First-principles data

[r2SCAN] Na2PuSnS4 (P2/m): N(EF) including spin-orbit coupling = 0.69 per eV per atom
[r2SCAN] Ca2LaGe4 (Immm): G = 38.7 GPa, Young's modulus (Y) = 95.0 GPa, Poisson's ratio (μ) = 0.23, density = 5.00 g/cm³, hydrostatic bulk modulus = 57.7 GPa, universal anisotropy factor AU = 0.29
[r2SCAN] Mg8PdCu2 (Immm): principal component of the electric field gradient at the palladium site = -2.94 ×10²¹ V/m², η of the EFG at Pd = 0.67, magnitude of CQ(Pd) = 46.9 MHz, position of the highest-frequency peak in the palladium NQR spectrum = 13.1 MHz, principal component of the electric field gradient at the copper site = -0.85 ×10²¹ V/m², η of the EFG at Cu = 0.85
[r2SCAN] Hf6Ni7Ga16 (Fm-3m): CIELAB lightness L* = 79, CIELAB a* (+ red, − green) = 0.00, color parameter b* = 1, chroma in the CIE L*a*b* colour space = 1
[r2SCAN] Cs4P2Se6·4H2O (Pnnm): principal component of the electric field gradient at the phosphorus site = 0.47 ×10²¹ V/m², η of the EFG at P = 0.23, principal component of the electric field gradient at the oxygen site = -13.8 ×10²¹ V/m², η of the EFG at O = 0.85, magnitude of CQ(O) = 8.52 MHz, position of the highest-frequency peak in the oxygen NQR spectrum = 2.31 MHz
[r2SCAN] Zn2InGa2 (I4/mmm) (remark: metallic, and in good metals electrons carry most of the heat): Pugh ratio (K/G) = 2.19, compressional wave velocity = 3.77 km s⁻¹, vt = 2.01 km s⁻¹, vm = 2.24 km s⁻¹, Debye characteristic temperature = 253 K, lower limit of lattice thermal conductivity = 0.62 W/m-K
[r2SCAN+U+rVV10] V6O5F19 (P1): mean V Bader volume = 6.4 Å³, mean O Bader volume = 13.4 Å³, mean F Bader volume = 13.2 Å³
[r2SCAN] Zr2Rh3Cu (P-3m1): CIELAB lightness L* = 76, CIELAB a* (+ red, − green) = -1, color parameter b* = 2, chroma in the CIE L*a*b* colour space = 2
[r2SCAN] Na2BaSi4 (Ima2): density-of-states mass of conduction electrons = 1.5 m0, CB effective density of states at 300 K = 4.8e+19 per cm³, gap to the next-higher conduction band = 0.13 eV, hole effective mass mp* = 0.66 m0, density-of-states mass md* for holes = 0.88 m0, Nv at 300 K = 2.1e+19 per cm³
[r2SCAN] ScMgAu2Al2 (P-3m1): Fermi-level DOS projected onto Sc 3d orbitals (per eV per Sc atom) = 0.89, Fermi-level DOS projected onto Au 5d orbitals (per eV per Au atom) = 0.089, Fermi-level DOS projected onto Al 3p orbitals (per eV per Al atom) = 0.38
[r2SCAN] La2Pd6Al (R-3m): ε″ (interband, 3 eV) = 15, ε″ (interband, 5 eV) = 9.6
[r2SCAN] Mg5CuGa4 (P4/mmm): mean Mg Bader volume = 6.4 Å³, mean Cu Bader volume = 25.9 Å³, mean Ga Bader volume = 30.2 Å³
[r2SCAN] Ti2TaNb (Cmcm): elastic stiffness constant C44 = 30.4 GPa, elastic stiffness constant C55 = 58.5 GPa, elastic stiffness constant C66 = 17.3 GPa
[r2SCAN] CaRh4Sn6 (I-42m): worst-axis ρ0λ = 56.3 ×10⁻¹⁶ Ω m²
[r2SCAN+rVV10] Rb2SeI2Cl4 (I4/m): Se–Cl nearest-neighbor distance = 2.42 Å, Se–I nearest-neighbor distance = 2.79 Å, Rb–Cl nearest-neighbor distance = 3.53 Å
[r2SCAN] MgTi2MnIr2Al2 (P-4m2): Ir–Al nearest-neighbor distance = 2.66 Å, Mn–Al nearest-neighbor distance = 2.66 Å, Ti–Ir nearest-neighbor distance = 2.66 Å, Ti–Mn nearest-neighbor distance = 2.66 Å, Mg–Ti nearest-neighbor distance = 2.70 Å